{"formula": "HfTiCl₈", "sg": "#3", "xc": "vdW-DF-cx", "remark": "doubtful: it includes the strain energy of another functional's geometry", "ΔE_mix vs. P2/c HfCl₄ and P2/c TiCl₄ [meV per atom]": 0.961}